compound	symmetry	method	remark	result
intermetallic VMo<sub>5</sub>Sn<sub>2</sub>	P-4m2, #115	r2SCAN meta-GGA	-	density of states within about 0.2 eV of the Fermi level 0.562 states/eV per atom
intermetallic Ta<sub>2</sub>Ir<sub>5</sub>RuAl<sub>4</sub>	I4/mmm, #139	r2SCAN meta-GGA	-	density 14.98 g/cm³; mean distance to the nearest neighbour 2.612 Å; lattice constant a 4.129 Å; lattice constant c 19.93 Å; mean distance from the Al site to its 13 nearest neighbours 2.718 Å
Nb2TiCrN4	Imma	GGA-PBEsol	-	volume 10 Å³ per atom
sodium niobium vanadium sulfide Na<sub>2</sub>NbVS<sub>4</sub>	P-6m2, #187	r2SCAN meta-GGA	doubtful: the gap is so narrow that the bands may be inverted	hole mass (harmonic mean over directions) 0.894 m_e